Mn₆SSe₄Te (P3m1) (cell parameters taken from Zn₆SSe₄Te) was studied in DFT (LDA), where its density of electronic states g(E) within roughly 0.4 eV on either side of the Fermi level equals 0.880 states/eV per atom, its near-E_F spin polarization equals -48.96 % and its largest atomic spin magnetic moment equals 4.456 μB.